Computed values

LaCu3Al2 in P6/mmm; DFT-HSE06; bulk modulus K 88 GPa
KMg4As3 in R-3m; MACE-MPA-0 (machine-learned potential); bulk modulus K 33 GPa
AlGeS3 in P-31m; PET-OMAD-S+D3(BJ) (machine-learned potential); bulk modulus K 41 GPa
Cu13Co2 in C2/m; PET-OMat-S (machine-learned potential); bulk modulus K 148 GPa
NiRh2Ge3 in P-3m1; PET-OMat-S (machine-learned potential); bulk modulus K 131 GPa
MgSc2CSn in P4/mmm; MACE-MPA-0 (machine-learned potential); bulk modulus K 89 GPa
HgMgTe2 in P3m1; PET-OMat-S (machine-learned potential); bulk modulus K 34 GPa
Ti2CoSb in P2_1/m, constrained to the Zr2CoSb lattice; PET-OMat-S (machine-learned potential); bulk modulus K 49 GPa
Al5Pt4Mn in P4/mmm; MACE-MPA-0 (machine-learned potential); bulk modulus K 176 GPa
BaNiGe3 in I4mm; SevenNet-l3i5 (machine-learned potential); bulk modulus K 59 GPa
BaSrCd2 in R3m, constrained to the BaSrZn2 lattice; MACE-MPA-0 (machine-learned potential); bulk modulus K 26 GPa
NaGeBiTe3 in P3m1; DFT-PBEsol; bulk modulus K 35 GPa
GaSnO3 in P-31m, constrained to the AlSnO3 lattice; DFT-r2SCAN; bulk modulus K 145 GPa
NbMnPd6 in P4/mmm; DFT-r2SCAN; bulk modulus K 186 GPa
Pd4Ag3Al in I4/mmm; DFT-PBEsol; bulk modulus K 160 GPa
Fe3CoNi4 in P4/mmm; EAM (force field); bulk modulus K 149 GPa
BaCdBiF in P4/nmm; DFT-PBEsol; bulk modulus K 40 GPa
Nb2HfTaC2N2 in C2/m; SevenNet-0 (machine-learned potential); bulk modulus K 288 GPa
Cs2LiRhF6 in P-3m1; DFT-PBEsol; bulk modulus K 27 GPa
TaW2 in Fd-3m; DFT (LDA); bulk modulus K 288 GPa
Mn3PbGe2 in P6/mmm; DFT-PBEsol; bulk modulus K 135 GPa
Hf3Zr2TaN6 in P3m1; PET-OMAD-S (machine-learned potential); bulk modulus K 252 GPa
Ba4AsTe2I in I4/mmm, constrained to the Ba4SbTe2I lattice; PET-MAD-S 1.6 (machine-learned potential); bulk modulus K 23 GPa
YPd2Tl3 in P6/mmm; DFT-PBEsol; bulk modulus K 88 GPa
KTlCdSiS4 in I222; PET-OMat-S+D3(BJ) (machine-learned potential); bulk modulus K 33 GPa
Ba2Zr2N5 in P4/mmm; MACE-MPA-0 (machine-learned potential); bulk modulus K 97 GPa
CaCoGe in C2/m, at a pressure of 6 GPa; DFT-HSE06; bulk modulus K 73 GPa
Mg2CaBN3 in P6_3/mmc; PET-OMAD-S (machine-learned potential); bulk modulus K 86 GPa
SrRuFeO6 in P-31c; MACE-MPA-0 (machine-learned potential); bulk modulus K 73 GPa
U2SbN2 in P-3m1; DFT-r2SCAN (remark: doubtful); bulk modulus K 103 GPa
Nb3CoNi2Si3 in P3m1; MACE-MPA-0 (machine-learned potential); bulk modulus K 164 GPa
Pd2Ga in I4/mcm; DFT-PBEsol; bulk modulus K 166 GPa